DFT results

We ran DFT (r2SCAN) on the recoil ejection of SiF from the surface of (2×1)-reconstructed Si(100) surface with one H per dimer atom, of which 3.4 per nm² are then replaced with F (outward momentum normal to the surface imparted to the entire SiF moiety, attached via 3 Si–Si bonds with its Si lying 1.51 Å beneath the topmost atom, 1.18 nm² simulation cell, 0 K) (remark: on a coarse k-mesh that may miss the band edges) and found that its theoretical energy gap of the slab prior to the recoil event is 1.56 eV. We ran DFT (r2SCAN) on a (110) slab of cubic indium arsenide (InAs) (F-43m, No. 216) (19.4 Å slab model cleaved across an interlayer gap of 2.16 Å, relaxed with (1×1) periodicity, each face ending in In and As atoms) (remark: on a k-mesh that may miss the band edges) and found that its theoretical energy gap of the slab with surface states taken into account is 0.65 eV. When a (110) slab of tetragonal titanium dioxide (TiO2) (P42/mnm, No. 136) (structure type: rutile, slab thickness: 16.3 Å, surface cell: 1×1 (relaxed), atomic plane spacing at cut: 0.71 Å, termination: O (both sides)) is calculated with DFT (r2SCAN) (remark: may depend on the slab's thickness; on a k-mesh that may miss the band edges), the theoretical energy gap of the slab with surface states taken into account is 2.03 eV. When the recoil ejection of F from the surface of amorphous HfO2 with 6.7 OH per nm², then modified (OH replaced by F: 0.8 per nm²) (1.19 nm² slab at 0 K, outermost F launched along the outward normal, 1 bond to substrate Hf) is calculated with DFT (r2SCAN) (remark: a learned potential made the glass; on a coarse k-mesh that may miss the band edges), the theoretical energy gap of the slab prior to the recoil event is 4.30 eV. We ran DFT (r2SCAN) on a (100) slab of cubic lead sulfide (PbS) (Fm-3m, No. 225) (17.9 Å slab model cleaved across an interlayer gap of 2.99 Å, relaxed with (1×1) periodicity, each face ending in Pb and S atoms) (remark: may depend on the slab's thickness; on a k-mesh that may miss the band edges) and found that its theoretical energy gap of the slab with surface states taken into account is 1.38 eV. When the recoil ejection of Cl from the surface of α-cristobalite SiO2(101) with 4.9 single silanols per nm², then modified (added HCl: 0.6 per nm²) (T = 0 K, cell area A = 1.63 nm², outward recoil ⊥ surface, Cl bound to 1 surface Si, height −1.59 Å relative to the topmost atom) is calculated with DFT (r2SCAN) (remark: on a coarse k-mesh that may miss the band edges), the theoretical energy gap of the slab prior to the recoil event is 6.67 eV. When the recoil ejection of Cl from the surface of Cl-Ge(111) with one Ge-Cl bond on each topmost Ge atom (1.25 nm² slab at 0 K, outermost Cl launched along the outward normal, 1 bond to substrate Ge) is calculated with DFT (r2SCAN) (remark: on a coarse k-mesh that may miss the band edges), the theoretical energy gap of the slab prior to the recoil event is 1.40 eV. When decohesion at a (10-10) layer of interstitial hydrogen atoms in hexagonal aluminum nitride (AlN) (P63mc, No. 186) (WZ phase, H coverage of the plane 12.95 nm⁻² = 2 per 1×1 surface cell, cell charge q = 0, interlayer distance at the cut 1.79 Å, both faces Al–N terminated, relaxed H-decorated surface after cleavage) is calculated with DFT (r2SCAN) (remark: may depend on the slab's thickness; on a k-mesh that may miss the band edges), the theoretical energy gap of the slab with surface states taken into account is 3.68 eV.